First-principles data

According to one-shot HSE06 on r2SCAN+rVV10 orbitals and geometries, a free-standing Hf0.5Zr0.5O2 slab (parent phase: polar orthorhombic Pca21, orientation: (010), cation layers: 8) (c as the polar axis, Hf layers alternating with Zr layers, each surface carrying 2 adsorbed H2O per 27 Å²) (remark: the same calculation in r2SCAN+rVV10 missed its lab check) has a surface formation energy (mean of both faces, relative to the crystal and free H2O at 0 K) of -0.06 J/m2 and a mean H2O uptake energy per molecule, relative to the adsorbate-free film (negative if downhill) of -1.569 eV.
At the one-shot HSE06 on r2SCAN+rVV10 orbitals and geometries level, a substrate-free ZrO2 film 5 cation layers thick, cut parallel to the (111) plane of the cubic Fm-3m crystal (+3% biaxial strain, clean surfaces, symmetry-constrained) (remark: not checked against measurements; keeps its phase only while its symmetry is held) shows a surface formation energy (mean of both faces, relative to the equally strained crystal) of 1.23 J/m2 and an energy above the unstrained bulk P21/c phase of 600.6 meV per cation.
At the r2SCAN on r2SCAN+rVV10 geometries level, an isolated (01-11)-oriented La2O3 film with 6 cation layers, taken from the hexagonal P-3m1 structure ((2×1) cell, each of the two faces with 2 × O adsorbed as peroxide per 55 Å² cell, indexed on a 3.9 × 3.9 × 6.1 Å cell) (remark: not checked against measurements) shows a surface formation energy (mean of both faces, relative to the crystal and free O2 at 0 K) of 0.55 J/m2, an energy referenced to the bulk hexagonal (P-3m1) phase and gaseous O2 at 0 K of 155.1 meV per cation, a reaction energy per O added to the bare film as a peroxide from O2 (negative if favourable) of -0.353 eV and an absolute vacuum-level difference between the two surfaces of 0.00 eV.
At the r2SCAN on r2SCAN+rVV10 geometries level, a slab model of the tetragonal HfO2 (110) surface (P42/nmc, free-standing, 6 cation layers) (indexed with a = 3.6 Å, b = 3.6 Å, c = 5.2 Å, O adatoms in a peroxo configuration, 2 per 26 Å² cell on each face) (remark: not checked against measurements; it may have no barrier to the lower form; only metastable) shows a surface formation energy (mean of both faces, relative to the crystal and free O2 at 0 K) of 1.92 J/m2, an excess energy over the bulk monoclinic (P21/c) polymorph and free O2 molecules at 0 K of 666.2 meV per cation and an absolute vacuum-level difference between the two surfaces of 0.01 eV.